| Formula | Space group | System | Method | Remark | Result |
|---|---|---|---|---|---|
| gas-phase reaction Sn(OMe)4 → SnH(OMe)3 + HCHO | - | - | ωB97M-V//PBE0-D3(BJ) | not checked against measurements | enthalpy of reaction at 298 K 99.4 kJ/mol; ΔG (298 K, 1 bar) 52 kJ/mol; ΔG (500 K, 1 bar) 17 kJ/mol; ΔG (700 K, 1 bar) -19 kJ/mol |
| H3O⁺-promoted acid hydrolysis of the Si–O bond of the Si(OH)3–OB(OH)2 cluster in water (model of borosilicate glass) | - | 3 extra explicit H2O, [etchant] = 1 M, associative pathway | LC-ωPBE-D3(BJ)/SMD//B3LYP-D4 | this method missed its lab check; the change with temperature is unreliable; probably too high, as the hydronium must stay beside the bond | log10 of the Eyring rate constant per bond (s⁻¹) at 80 °C and 1 M etchant -1.6; log10 of the Eyring rate constant per bond (s⁻¹) at 160 °C and 1 M etchant -0.9 |
| gaseous GeHI3 | - | name: triiodogermane | binary-encounter-Bethe (BEB) theory on Hartree-Fock orbitals with an ωB97M-V threshold | not checked against measurements | ⟨σ_ion v⟩ for Maxwellian electrons at kT_e = 2 eV 8.6e-16 m³/s; ⟨σ_ion v⟩ for Maxwellian electrons at kT_e = 3 eV 6.5e-15 m³/s; ⟨σ_ion v⟩ for Maxwellian electrons at kT_e = 5 eV 3.8e-14 m³/s; ⟨σ_ion v⟩ for Maxwellian electrons at kT_e = 10 eV 1.7e-13 m³/s |
| pentamolybdenum trisilicide (Mo5Si3) | #140 | (101) facet, outer planes as cut: Mo/Si/Mo/MoSi at depths of 0.0/0.4/0.6/0.8 Å, axes: 9.7 × 9.7 × 4.9 Å | rev-vdW-DF2 | not checked against measurements | work function 4.68 eV |
| aluminum (Al) | #225 | freestanding [100]-oriented nanowire, 1.51 nm in diameter,, 45 atoms per unit cell | PBEsol on rescaled r2SCAN geometries | not checked against measurements | energy ΔE above the bulk crystalline phase (T = 0 K) 0.319 eV atom⁻¹; (E − E_bulk)/A at 0 K (A the nominal surface area) 1.20 J m-2 |
| silver (Ag) | - | Mn substitutional (Mn(Ag)) | PBEsol | this method missed its lab check | isotropic elastic dipole (positive for lattice expansion) -1.2 eV |
| amorphous In-Ga-Zn-O (In:Ga:Zn = 2:2:1) | - | O atom (bonded to 3 In and 1 Ga; 3.00 Å from the defect) at interstitial H (charge +1; as a hydroxyl; nearest metals In at 2.5 Å, In at 2.7 Å, In at 2.7 Å, In at 2.7 Å and Zn at 2.7 Å) | LAK on r2SCAN geometries | such values missed their lab check; a learned potential made the glass; includes a lasting rearrangement of the glass | ¹⁷O quadrupolar coupling constant C_Q -0.57 MHz |
| Σ5 (210)[001] symmetric tilt grain boundary in fluorite NiSi2 | - | - | RPBE | not checked against measurements; a lower structure may exist | excess energy of the grain boundary per unit area 0.784 J m-2 |
| a free-standing (110) film of 3 cation layers cut from cubic (Fm-3m) ZrO2 | - | bare, held to its symmetry | one-shot HSE06 on r2SCAN+rVV10 orbitals and geometries | this method missed its lab check; keeps its phase only while its symmetry is held; the k-mesh can miss a band edge | mean bulk-based ionization potential (IP) of the top and bottom surfaces 6.31 eV |
| Zr(OEt)4 adsorbed on bare Cu(111) | - | non-dissociative adsorption, θ = 0.67 nm⁻² | rev-vdW-DF2 | the same calculation in r2SCAN+rVV10 missed its lab check; counts from the monomer, though the vapour can be largely dimers | ΔE_ads (negative means binding) -1.31 eV |
| a-Hf0.5Zr0.5O2 film on a-SiO2 | - | interface (2) | TASK | one small model of the interface; the same calculation in HSE06 missed its lab check | VBM of a-Hf0.5Zr0.5O2 referenced to the VBM of a-SiO2 0.49 eV; conduction band edge offset between amorphous Hf0.5Zr0.5O2 and amorphous SiO2 (positive when the Hf0.5Zr0.5O2 edge is lower) 3.01 eV |
| IGZO (InGaZnO4) | #10 | Sn-on-Ga substitution paired with a N-on-O substitution (Sn(Ga)–N(O)), Ga and Zn ordered in rows, charge +1, spin 1/2, on the O site with 2 Ga and 2 Zn at a mean 2.03 Å, about C1 symmetry, nucleus: Zn with 4 O at 1.93 to 2.04 Å, 2.52 Å from the atom with the most spin | DD-PBE0 on HSE06 geometries | the sign means little, as η is near 1 | quadrupole coupling constant of ⁶⁷Zn 10.5 MHz |